Simulation summary

HSE06@PBE run on SnPtSSe3, sheet (remark: doubtful) finished: electron affinity = 4.42 eV
GFN1-xTB (tight binding) run on rock-salt indium mononitride (No. 225) finished: shear modulus (Hill average) = 72.06 GPa, Young's modulus (Hill average) = 181.1 GPa, energy relative to the wurtzite structure = 123.2 meV/atom, Poisson's ratio (Hill average) = 0.257, longitudinal speed of sound in a polycrystal = 5.433 km/s, transverse speed of sound in a polycrystal = 3.109 km/s